1. aminated monoclinic HfO2(001), with 3.8 bridging NH2 and 3.8 bridging OH per nm², then modified (added HCl: 1.9 per nm²), recoil ejection of Cl from the surface, kick along the outward normal to the Cl atom, which has 2 Cl-Hf bonds to the surface and lies 0.96 Å below the highest atom, 1.06 nm² cell at 0 K: r²SCAN (remark: not checked against measurements) energy to remove a neutral Cl atom to infinity without relaxation 5.52 eV
2. hydrogen-terminated silicon (110) surface (one H per topmost atom) after replacing 2.4 hydrogen atoms per square nanometer with fluorine, recoil ejection of F from the surface, kick along the outward normal to the F atom, which has 1 F-Si bond to the surface and is outermost, 1.25 nm² cell at 0 K: HSE06 on r2SCAN geometries (remark: the same calculation in r2SCAN missed its lab check on differences between elements' cohesive energies) energy to remove a neutral F atom to infinity without relaxation 5.68 eV